Simulation summary

When In₂Ga₂Al₃Sb₇ in #119 is calculated with DFT-r2SCAN, the theoretical band gap Eg is 0.8 eV.

We ran PBE+D3(BJ) on AlB₃N₄ in #25 (P = 2 GPa) (remark: doubtful) and found that its directionally averaged hole effective mass (harmonic mean) is 1.154 m0.